Formula; Space group; System; Functional; Result
Cu3SbSe4; I-42m; substitutional rhenium on the antimony site, 1 out of 4; DFT-LDA; density of electronic states g(E) within roughly 0.4 eV on either side of the Fermi level 0.365 states/eV per atom
TiTaAl2C4; C2/m; (010) face, 6.2 Å thick film; DFT (r2SCAN); VBM depth below vacuum 5.0 eV